Calculated properties

1. Mo4C3 in Cmmm: r2SCAN near-Fermi-level density of states (DOS, window half-width ≈ 0.2 eV) 0.405 states/eV per atom
2. VTa2Mo in P4/mmm: PBEsol near-Fermi-level density of states (DOS, window half-width ≈ 0.2 eV) 1.194 states/eV per atom, average band velocity magnitude at EF 4.688 10⁵ m/s, isotropic shear modulus μ (Hill approximation) 50.18 GPa, VRH Young's modulus 139.9 GPa, second-order elastic constant C11 331.2 GPa, second-order elastic constant C12 164.7 GPa